Calculated properties

Within r2SCAN ΔSCF on r2SCAN+rVV10 geometries, a surface Ta atom (bonded to H and 5 N; 0.6 Å below the adsorbate-free surface's top heavy atom; one of 3 alike) beside intact adsorbed trisilylamine on TaN(100) (cubic, clean, distorted) (surface coverage 0.65 nm⁻²) (remark: its lab check passed, but had no case like this; the thin slab distorts; the surface is metastable, as it has a lower form; the slab is probably too thin, so it may be 0.4 eV off; at best metastable, as a reacted form is lower; a bond of the surface opens) is found to have a core-level Ta 4f7/2 binding-energy shift (relative to the substrate's own line) of -0.32 eV, an initial-state part of the Ta 4f7/2 shift (relative to the substrate's own line) of -0.47 eV and a final-state (screening) part of the Ta 4f7/2 shift (relative to the substrate's own line) of 0.15 eV.